Calculated properties

Formula & System & Theory & Remark & Result \\
\hline
aqueous cleavage of the Si-O bond of Si-OH at a corner of the cube Si8O12, whose other corners bear H (a cluster model of SiO2) by water & +3 explicit H2O, pure H2O, associative & LC-ωPBE-D3(BJ)/SMD//B3LYP-D4 & this method missed its lab check; in ωB97M-V/SMD it lies below a neighboring minimum, so is no barrier from that side & Gibbs free energy change from the isolated reactants to the second transition state (involving 2 H transfers) at 25 °C 86.7 kJ/mol; Gibbs free energy of TS3 (2 H transfers) relative to the separated reactants at 25 °C 84.5 kJ/mol \\
neutral aqueous hydrolysis of SiF₃–OSi(OH)₃ (a cluster mimicking SiO₂) at the Si–O bond & +6 explicit H2O, pure H2O, associative & ωB97M-V/SMD//B3LYP-D4 & this method missed its lab check; in ωB97M-V/SMD it lies below a neighboring minimum, so is no barrier from that side & TS2 free energy referenced to the free reactants (H-transfer step, T = 25 °C) -7.6 kJ/mol \\
F⁻ attack on a SiH₂(GeH₃)-GeH₃ cluster representing SiGe with Si–Ge bond rupture in aqueous medium & plus 6 explicit H2O, etchant conc. 1 M, proceeding associatively & r2SCAN-D4/SMD//B3LYP-D4 & this method missed its lab check; no saddle was found, so a constrained structure stands in for it & G(TS2) − G(separated reactants) for the Si–Ge bond-breaking step at 25 °C 76.3 kJ/mol; Gibbs free energy of TS3 (Si-O bond formation) relative to the separated reactants at 25 °C 76.5 kJ/mol \\
the aqueous cleavage of the Zr-O bond of Zr(OH)3-OZr(OH)3 (a cluster model of ZrO2) by H2PO4⁻ & 3 further explicit waters, etchant at 1 mol/L, a path on which the metal first binds the new group & r2SCAN-D4/SMD//B3LYP-D4 & this method missed its lab check; in ωB97M-V/SMD it lies below a neighboring minimum, so is no barrier from that side; includes the metal's uptake of water; the metal may hold too few waters; forms with a further bridge, which can be much lower, were left out & TS2 free energy referenced to the free reactants (H-transfer step, T = 25 °C) -96.2 kJ/mol \\
breaking of the Si-Ge bond in a cluster model of SiGe, Si(OH)₃-Ge(GeH₃)₃, on reaction with OH⁻ in the aqueous phase & plus 3 explicit H2O, etchant conc. 1 M, proceeding associatively & ωB97M-V/SMD//B3LYP-D4 & this method missed its lab check; in ωB97M-V/SMD it lies below a neighboring minimum, so is no barrier from that side & G(TS2) − G(separated reactants) for the Si–Ge bond-breaking step at 25 °C -9.3 kJ/mol \\
aqueous cleavage of the Si-B bond of SiH2(OH)-BH3⁻ (a cluster model of boron-doped silicon) by HF2⁻ with NH4⁺ & 3 additional explicit water molecules, 1 M preassociated etchant, direct pathway without adduct formation & ωB97M-V/C-PCM//B3LYP-D4 & this method missed its lab check; no saddle was found, so a constrained structure stands in for it & free-energy barrier height of TS2 vs. free reactants (Si–F made, Si–B broken), 25 °C 51.5 kJ/mol \\
breaking of the Ge-Si bond in a cluster model of SiGe, GeH(SiH₃)F-SiH₃, on reaction with OH⁻ in the aqueous phase & plus 3 explicit H2O, etchant conc. 1 M, proceeding associatively & r2SCAN-D4/SMD//B3LYP-D4 & this method missed its lab check & G(TS2) − G(separated reactants) for the Ge–Si bond-breaking step at 25 °C 101.5 kJ/mol; Gibbs free energy of TS3 (H transfer) relative to the separated reactants at 25 °C 73.1 kJ/mol \\
the aqueous cleavage of the Si-Si bond of Si(OSiH3)(SiH3)2-SiH3 (a cluster model of silicon under its native oxide) by HF2⁻ & 3 further explicit waters, etchant at 1 mol/L, associative path & ωB97M-V/SMD//B3LYP-D4 & this method missed its lab check; in ωB97M-V/SMD it lies below a neighboring minimum, so is no barrier from that side & ΔG_TS2 (Si-Si breaking, T = 25 °C, relative to the free reactants) 69.7 kJ/mol; Gibbs free energy of TS3 (2 H transfers) relative to the separated reactants at 25 °C 73.2 kJ/mol \\
the aqueous cleavage of the Hf-O bond of Hf(OH)3-OHf(OH)3 (a cluster model of HfO2) by H2O2 (keeping its O-O bond) & 3 further explicit waters, etchant at 1 mol/L, a path on which the metal first binds the new group & r2SCAN-D4/SMD//B3LYP-D4 & this method missed its lab check; in ωB97M-V/SMD it lies below a neighboring minimum, so is no barrier from that side; includes the metal's uptake of water; the metal may hold too few waters; forms with a further bridge, which can be much lower, were left out & TS2 free energy referenced to the free reactants (H-transfer step, T = 25 °C) -105.8 kJ/mol; Gibbs free energy of TS3 (H transfer) relative to the separated reactants at 25 °C -129.0 kJ/mol \\
the aqueous cleavage of the W-N bond of WO2(OH)-NHWO2OH (a cluster model of the oxidised surface of a nitride of W) by HF & 3 further explicit waters, etchant at 1 mol/L, a path on which the metal first binds the new group & LC-ωPBE-D3(BJ)/SMD//B3LYP-D4 & this method missed its lab check; in ωB97M-V/SMD it lies below a neighboring minimum, so is no barrier from that side; includes the metal's uptake of water; the metal may hold too few waters; forms with a further bridge, which can be much lower, were left out & relative Gibbs energy of TS2 (W-N cleavage and H transfer, 25 °C, separated reactants = 0) -35.6 kJ/mol \\
the aqueous cleavage of the Si-Ge bond of SiH2F-GeH3 (a cluster model of SiGe) by F⁻ & 3 further explicit waters, etchant at 1 mol/L, associative path & ωB97M-V/SMD//B3LYP-D4 & this method missed its lab check & G(TS2) − G(separated reactants) for the Si–Ge bond-breaking step at 25 °C 32.3 kJ/mol; relative free energy of the bond-cleaved second intermediate bearing a new group on its center (25 °C, sum of isolated reactants set to zero) 27.5 kJ/mol \\
OH⁻/N(CH₃)₄⁺ etching of the Si-H bond of the SiH(GeH₃)₂-H cluster (model for SiGe) in water & extra explicit H2O: 3, etchant: 1 mol/L, preassociated, mechanism: associative & ωB97M-V/C-PCM//B3LYP-D4 & this method missed its lab check; no saddle was found, so a constrained structure stands in for it & G(TS2) − G(separated reactants) for the Si–H bond-breaking step at 25 °C 56.9 kJ/mol \\
the aqueous cleavage of the Si-N bond of Si(OSiH3)(NH2)2-NHSiH3 (a cluster model of silicon oxynitride) by HF with H3PO4 & 3 further explicit waters, etchant at 1 mol/L, its parts already together, associative path & r2SCAN-D4/SMD//B3LYP-D4 & this method missed its lab check; in ωB97M-V/SMD it lies below a neighboring minimum, so is no barrier from that side & TS2 free energy referenced to the free reactants (H-transfer step, T = 25 °C) -59.8 kJ/mol \\
aqueous oxidation of the Si-P bond of SiH2(OH)-PH2 (a cluster model of phosphorus-doped silicon) by H2O2 & 1 M etchant, +3 explicit H2O, multi-step oxidation & DLPNO-CCSD(T)/CBS//B3LYP-D4 plus ωB97M-V/SMD solvation & this method missed its lab check; in ωB97M-V/SMD it lies below a neighboring minimum, so is no barrier from that side & Gibbs free energy change from the isolated reactants to the second transition state (involving 2 H transfers) at 25 °C 90.6 kJ/mol \\
the aqueous cleavage of the Sc-O bond of Sc(OH)F(H2O)-OSc(OH)2(H2O) (a cluster model of Sc2O3) by H2O2 (keeping its O-O bond) & 3 further explicit waters, etchant at 1 mol/L, a path on which the metal first binds the new group & PBE0-D3(BJ)/SMD//B3LYP-D4 & this method missed its lab check; in ωB97M-V/SMD it lies below a neighboring minimum, so is no barrier from that side; includes the metal's uptake of water; the metal may hold too few waters; forms with a further bridge, which can be much lower, were left out & TS2 free energy referenced to the free reactants (H-transfer step, T = 25 °C) -67.8 kJ/mol \\
aqueous-phase scission of the indium–oxygen bond in InF₂(H₂O)-OIn(OH)₂(H₂O) (a molecular model for In₂O₃) by H₂O₂ (whose oxygen–oxygen bond stays intact) & pathway with the entering group first bound to the metal, at 1 M etchant with 3 more explicit waters & r2SCAN-D4/SMD//B3LYP-D4 & this method missed its lab check; in ωB97M-V/SMD it lies below a neighboring minimum, so is no barrier from that side; includes the metal's uptake of water; the metal may hold too few waters; forms with a further bridge, which can be much lower, were left out & TS2 free energy referenced to the free reactants (H-transfer step, T = 25 °C) -90.7 kJ/mol \\
aqueous cleavage of the Si-O bond of Si(OH)3-OB(OH)3⁻ (a cluster model of borosilicate glass) by HF with H3PO4 & extra explicit H2O: 3, etchant: 1 mol/L, preassociated, mechanism: associative & r2SCAN-D4/SMD//B3LYP-D4 & this method missed its lab check; in ωB97M-V/SMD it lies below a neighboring minimum, so is no barrier from that side & TS2 free energy referenced to the free reactants (H-transfer step, T = 25 °C) -3.9 kJ/mol \\
Si-O bond cleavage of cluster Si(CF₃)(OH)₂-OSiH₃ (modelling a low-k film or a silane monolayer) by aqueous HF & plus 3 explicit H2O, etchant conc. 1 M, proceeding associatively & PBE0-D3(BJ)/SMD//B3LYP-D4 & this method missed its lab check; in ωB97M-V/SMD it lies below a neighboring minimum, so is no barrier from that side & TS2 free energy referenced to the free reactants (H-transfer step, T = 25 °C) 28.6 kJ/mol; G(TS3, Si-O breaking) − ΣG(isolated reactants) at 25 °C 32.5 kJ/mol \\
aqueous cleavage of the Si-Sb bond of Si(OH)3-SbH2 (a cluster model of antimony-doped silicon) by F⁻ & plus 3 explicit H2O, etchant conc. 1 M, proceeding associatively & LC-ωPBE-D3(BJ)/SMD//B3LYP-D4 & this method missed its lab check; no saddle was found, so a constrained structure stands in for it & G(TS2) − G(separated reactants) for the Si–Sb bond-breaking step at 25 °C 32.6 kJ/mol \\
reaction of H₃PO₄ with ScF₂(H₂O)–OSc(OH)₂(H₂O) (model compound for Sc₂O₃) that cleaves the Sc–O linkage in aqueous solution & pathway with the entering group first bound to the metal, at 1 M etchant with 3 more explicit waters & ωB97M-V/C-PCM//B3LYP-D4 & this method missed its lab check; in ωB97M-V/SMD it lies below a neighboring minimum, so is no barrier from that side; includes the metal's uptake of water; the metal may hold too few waters; forms with a further bridge, which can be much lower, were left out & TS2 free energy referenced to the free reactants (H-transfer step, T = 25 °C) -150.9 kJ/mol \\
the aqueous cleavage of the Y-O bond of YCl2(H2O)-OY(OH)2(H2O) (a cluster model of Y2O3) by H3PO4 & 3 further explicit waters, etchant at 1 mol/L, a path on which the metal first binds the new group & PBE0-D3(BJ)/SMD//B3LYP-D4 & this method missed its lab check; includes the metal's uptake of water; the metal may hold too few waters; forms with a further bridge, which can be much lower, were left out & free energy of the second transition state (formation of the Y–O bond) relative to the isolated reactants at 25 °C -148.8 kJ/mol; G_rel of intermediate 2 after coordination of a new non-water ligand to the metal and before bond cleavage (25 °C, reference: separated reactants) -163.4 kJ/mol; Gibbs free energy of TS3 (H transfer) relative to the separated reactants at 25 °C -126.9 kJ/mol \\
aqueous cleavage of the Ti-N bond of Ti(OOH)(OH)2-NHTi(OH)3 (a cluster model of titanium nitride in peroxide) by H2O2 (keeping its O-O bond) & pathway with the entering group first bound to the metal, at 1 M etchant with 3 more explicit waters & ωB97M-V/C-PCM//B3LYP-D4 & this method missed its lab check; in ωB97M-V/SMD it lies below a neighboring minimum, so is no barrier from that side; includes the metal's uptake of water; the metal may hold too few waters; forms with a further bridge, which can be much lower, were left out & TS2 free energy referenced to the free reactants (H-transfer step, T = 25 °C) -7.7 kJ/mol \\
aqueous oxidation of the Si-Si bond of Si(OH)3-SiH2BH3⁻ (a cluster model of boron-doped silicon) by peracetic acid & 1 M etchant, +3 explicit H2O, multi-step oxidation & r2SCAN-D4/SMD//B3LYP-D4 & this method missed its lab check; in ωB97M-V/SMD it lies below a neighboring minimum, so is no barrier from that side & TS2 free energy referenced to the free reactants (H-transfer step, T = 25 °C) 66.4 kJ/mol \\
reaction of HF with Si(OH)F₂–OSiH₃ (model compound for SiO₂) that cleaves the Si–O linkage in aqueous solution & plus 2 explicit H2O, etchant conc. 1 M, proceeding associatively & LC-ωPBE-D3(BJ)/SMD//B3LYP-D4 & this method missed its lab check; in ωB97M-V/SMD it lies below a neighboring minimum, so is no barrier from that side & TS2 free energy referenced to the free reactants (H-transfer step, T = 25 °C) 27.6 kJ/mol \\